1. two-dimensional GeSe monolayer with the SnS-type lattice, at +2% biaxial strain, in a form that is relaxed from a start with the two planes slid opposite ways, and the metals close together between the chalcogens, on the polar form's lattice: PBEsol (remark: not checked against measurements; the gap closes, so it's sensitive to the k-mesh) total energy with respect to the polar structure 120.01 meV per 4-atom cell
2. two-dimensional GeS monolayer with the SnS-type lattice, at +2% strain along the zigzag axis with the other axis held, in a form that is relaxed from a start with the two planes slid opposite ways, and the metals close together between the chalcogens, on the polar form's lattice: r2SCAN (remark: not checked against measurements) total energy with respect to the polar structure 43.21 meV per 4-atom cell